DFT results

We ran HSE06 hybrid DFT on substitutional tungsten (W_Ga) with additional fluorine near the a-Al₂O₃/a-InGaZnO₄ heterointerface (0.5 Å from interface 1 on the amorphous InGaZnO₄ side) (remark: one site in one model) and found that its net spin polarization N↑ − N↓ in charge state +1 is 1 Bohr magnetons and its maximum on-site spin moment from Hirshfeld partitioning, on W, charge state +1 is 0.74 Bohr magnetons.